| Crystal | Symmetry | Functional | Remark | Alloy formation enthalpy from the P6/mmm parent compounds VB2 and NbB2 [meV atom⁻¹] |
|---|---|---|---|---|
| NbV2B6 | R-3m | DFT (LDA) | doubtful: it includes the strain energy of another functional's geometry | 41.61 |